decomposition of surface-bound CH2C(C)C to surface-bound CHC(C)C and hydrogen adatom on Ru(10-15); rev-vdW-DF2 (remark: this method missed its lab check); activation barrier relative to the adsorbed reactant: 1.08 eV